Simulation summary

Calculations on VWAs4 [C2/m] with DFT (r2SCAN) yield a ΔEf of -0.3 eV per atom.
With DFT (r2SCAN), we obtain for Cs5Nb12O32 [No. 12] a V/N of 17 Å3/atom.
Calculations on Ag4ScSn3Te8 [No. 166] with DFT (r2SCAN) yield a compression modulus of 55 GPa.
Calculations on a (2 1 0)-oriented Hf2N4Si surface [No. 227] with DFT-PBEsol yield a surface formation energy of 1.5 J/m2.